Calculations on anatase-type ZrO2 [I41/amd] with r²SCAN yield a lowest optical phonon frequency at Γ (imaginary shown as negative) of 137.3 cm-1, an average high-frequency dielectric constant of 4.122, a static refractive index n(0) averaged over directions of 2.030 and a birefringence (n_e − n_o) of -0.037. Experiment gives ZrO2 (phase not stated) an electronic permittivity of 4.8 (refractive index squared), a refractive index of 2.1 (at 633 nm) and a size of the birefringence of 0.07.
With GGA-PBEsol, we obtain for InCo3BiS2 (indium cobalt bismuth sulfide) [R-3m] (-3% biaxial strain in the (0001) plane) a total magnetic moment per atom of 0.11 μB per atom.